Simulation summary

* AlIn$_{3}$Se$_{4}$ in P1, No. 1, sheet, 4 layers: LDA theoretical minimum direct band gap 1.505 eV